DFT results

VN (vanadium nitride) (P-6m2, No. 187), In diffusion by exchange with a vacancy, on the V sublattice, in a pair with one V vacancy by PBEsol on r²SCAN geometries (remark: not checked against measurements; a structure wasn't relaxed in its final electronic state; activation energies built on it missed their lab check) -> in-plane migration barrier, (001) plane 2.76 eV, upper-bound activation energy for migration in three dimensions 3.01 eV, highest saddle-point energy for solute jumps, relative to the most stable solute–vacancy pair 1.48 eV
diffusion of the pair of substitutional Al and a vacancy on Si sites in bulk C11b MoSi2 by r²SCAN (remark: not checked against measurements) -> E_mig 0.60 eV
TiSi (Pnma), Au migration by the vacancy mechanism, on Ti's site, paired with a vacancy of Ti, axes b < c < a by optB86b-vdW on r²SCAN geometries (remark: not checked against measurements; activation energies built on it missed their lab check) -> E_m along [010] 3.20 eV, upper-bound activation energy for migration in three dimensions 3.68 eV, highest saddle-point energy for solute jumps, relative to the most stable solute–vacancy pair 0.79 eV
diffusion of the pair of substitutional Si and a vacancy on Ni sites along the Σ7 (321)[-111] symmetric tilt grain boundary in CsCl-type NiAl by GGA-PBEsol (remark: not checked against measurements; a path might leave an antisite behind) -> activation energy for migration along [-111] 1.97 eV, activation energy for migration along [1-45] 2.32 eV